DFT results

Calculations on Si on Al's site in θ-Al2O3 in C2/m (on the Al site with 4 O neighbours at a mean 1.77 Å, net spin 0 μB at charge +1 and 1 μB at charge 0) with HISS (remark: one charge is never the lowest (negative U); such values missed their lab check) yield a structural relaxation energy of the q = +1 state from the atomic positions of the q = 0 state of 2.86 eV, a Huang–Rhys factor in charge state +1, starting from the geometry of charge state 0 of 45, an effective mode energy in charge state +1, one-dimensional +1/0 configuration coordinate of 61 meV, an effective mode energy in charge state 0, one-dimensional +1/0 configuration coordinate of 66 meV and a spectral width of the emission at T = 0 K (h⁺ capture, initial q = 0) of 1.02 eV.

With a collision-limit estimate on ωB97M-V//PBE0-D3(BJ), we obtain for the gas-phase reaction Ti(vinyl)(OMe)3 → Ti(OMe)3 + vinyl (remark: not checked against measurements) a common logarithm of an upper bound on the high-pressure-limit rate constant in s⁻¹ at 200 °C of -9.4, a common logarithm of an upper bound on the high-pressure-limit rate constant in s⁻¹ at 300 °C of -4.3 and a common logarithm of an upper bound on the high-pressure-limit rate constant in s⁻¹ at 400 °C of -0.8.